As2 Cu1 Y1 (100) surface [No. 139], 7.7 Å film by GGA-PBEsol => surface energy 1.24 J/m²